{"formula": "amorphous Ga2O3", "case": "O atom (bonded to 3 Ga; 3.30 Å from the defect) (the higher in coupling of 2 such) at interstitial H (charge -1; as H on metal; nearest metals Ga at 1.6 Å, Ga at 2.8 Å, Ga at 2.9 Å, Ga at 3.0 Å and Ga at 3.2 Å)", "xc": "LAK on r2SCAN geometries", "remark": "such values missed their lab check; a learned potential made the glass; usually not the lowest form at this charge", "¹⁷O quadrupole coupling C_Q (eQV_zz/h) [MHz]": 5.63}
{"formula": "zinc blende Si0.5Ge0.5", "case": "silicon-site niobium, an ordered alloy, charge -1, spin 1, about Td symmetry, nucleus: Nb with 4 Ge at 2.53 Å, part of the defect and with the most spin", "xc": "PBEsol on HSE06 geometries", "remark": "not checked against measurements", "⁹³Nb quadrupolar coupling constant (CQ) [MHz]": 0.00}
{"formula": "a free-standing (110) film of 6 cation layers cut from rutile (P42/mnm) TiO2", "case": "2×1 cell, bare, doped with 2 Sm for Ti and 1 O vacancy per 38 Å² cell, dopants in the second cation layer", "xc": "r2SCAN+rVV10", "remark": "not checked against measurements; the k-mesh can miss a band edge; 4f levels left out", "dopant-side surface ionization potential [eV]": 7.98, "ionization energy I of the face farther from the dopants [eV]": 7.70, "electron affinity (EA) at the face closest to the dopants [eV]": 5.56, "electron affinity (E_vac − EC), far face [eV]": 5.28, "calculated band gap (counting any surface states) [eV]": 2.42}
{"formula": "gas-phase formation of MoBrCl3 and HCl from MoCl4 and HBr by protonolysis", "xc": "r2SCAN-D4//ωB97X-D3(BJ)", "remark": "the same calculation in ωB97M-V missed its lab check on transition metals' reaction enthalpies", "heat of reaction ΔH at 298 K [kJ/mol]": -6.3}
{"formula": "Pd(111) surface carrying 22.9 adsorbed oxygen atoms per nm², with no termination before adsorption", "case": "cell area 0.79 nm²", "xc": "r2SCAN+rVV10", "remark": "a rebuilt layer, which a real surface needn't reach; its electronic state is in doubt; r2SCAN+rVV10's magnetism here may be an artefact; this method missed its lab check on level shifts", "electron work function [eV]": 6.27, "work function shift with respect to the unmodified surface [eV]": 1.01}
{"formula": "the aqueous cleavage of the Sc-O bond of ScF2(H2O)-OSc(OH)2(H2O) (a cluster model of Sc2O3) by HF2⁻", "case": "3 further explicit waters, etchant at 1 mol/L, a path on which the metal first binds the new group", "xc": "B3LYP-D4/C-PCM", "remark": "this method missed its lab check; the metal has fewer neighbors than in many solids, so may react far more easily than its film; the metal may hold too few waters; ωB97M-V's barriers on metals are below measured ones; forms with a further bridge, which can be much lower, were left out", "G(top) − G(bottom) at 25 °C for the two points that set the ωB97M-V barrier [kJ/mol]": 30.1}
{"formula": "bare α-Al2O3(0001)", "case": "Cl atom (bonded to W; Cl-W 2.27 Å) of intact adsorbed WOCl4, coverage 0.73 per nm²", "xc": "r2SCAN ΔSCF on r2SCAN+rVV10 geometries", "remark": "its lab check passed, but had no case like this; partly dissociated, with a bond stretched by over 18%; at best metastable, as a reacted form is lower; a bond of the surface opens; less sure, as electrons probably drifted into a level that the hole pulls down", "Cl 2p3/2 binding energy (referenced to the vacuum level of the adsorbate-free surface, calibrated to one measured line) [eV]": 204.78}
{"formula": "amorphous ternary oxide containing indium and zinc in a mole ratio of 5 to 1", "case": "O atom (bonded to 4 In; 3.36 Å from the defect) at interstitial H (charge -1; as a hydroxyl; nearest metals In at 2.5 Å, In at 2.5 Å, In at 2.6 Å, In at 2.9 Å and In at 2.9 Å)", "xc": "r²SCAN", "remark": "not checked against measurements; a learned potential made the glass; the structure isn't a minimum in HSE06; it may ionize in a larger cell; metals trap two of the electrons, and in HSE06 such forms are almost never as stable as charge +1; includes a lasting rearrangement of the glass; without the cell's charged background, about 0.2 eV higher per unit of positive charge; with the core hole its sign may differ", "O 1s binding energy shift in the initial-state approximation, relative to the O mean in the pristine film [eV]": 0.28, "O 1s binding energy shift without final-state effects, relative to the same atom in the absence of the defect [eV]": 0.19}
{"formula": "adsorbate-free TiN(100)", "case": "one impact of a neutral 25 eV Xe atom, 0 K slab, normal-incidence trajectory whose line lies 1.08 Å from N at the top and 1.12 Å from Ti 0.2 Å under the top", "xc": "r2SCAN molecular dynamics", "remark": "one trajectory, not a mean", "max. Xe depth relative to the highest host atom (positive below, negative above) [Å]": -0.49, "nearest approach of the impinging particle to any nitrogen atom [Å]": 2.16, "nearest approach of the impinging particle to any titanium atom [Å]": 2.04, "energy of the most energetic Ti recoil in the target [eV]": 5.03, "energy of the most energetic N recoil in the target [eV]": 2.44}
{"formula": "cubic ordered AlSb0.125As0.875", "sg": "No. 216", "case": "arsenic-site carbon, ordered alloy, 24g, Al×4 at 2.47 Å on average", "xc": "HSE06 + a hydrogenic model with r2SCAN's band mass", "remark": "not checked against measurements", "(−1/0) defect level above the top of the valence band [eV]": 0.08, "(−1/0) defect level below the bottom of the conduction band [eV]": 1.59}
{"formula": "bare Al(111)", "case": "C atom (in C6H7; bonded to 3 H and C) of reacted Pt(MeCp)Me3 (split into C3H9Pt (on Al) and C6H7 (on Al)), coverage 0.91 per nm²", "xc": "PBEsol ΔSCF on r2SCAN+rVV10 geometries", "remark": "not checked against measurements; other products may be lower; the hole is probably overscreened in this small cell; a charge-transfer final state, so the main line may lie higher", "core-level C 1s binding-energy shift (relative to C bonded to 3 H and C in gaseous Pt(MeCp)Me3, after adding the adsorbate-free surface's work function) [eV]": -1.18}
{"formula": "gas-phase dissociative ionization e⁻ + TeCl(NEt2) → TeCl⁺ + NEt2 + 2 e⁻", "xc": "r2SCAN-D4//ωB97X-D3(BJ)", "remark": "not checked against measurements", "reaction threshold energy from thermochemistry at 0 K [eV]": 10.56}